Simulation summary

When rhombohedral MgSiCl6 (R-3) is calculated with PET-MAD-S 1.6 (machine-learned potential), the lowest Γ-point phonon frequency excluding acoustic modes (imaginary reported as negative) is 126.4 1/cm.

We ran PET-OMat-S (machine-learned potential) on tetragonal Fe2Sr3O4I2 (I4/mmm) and found that its lowest Γ-point phonon frequency excluding acoustic modes (imaginary reported as negative) is 31.93 1/cm.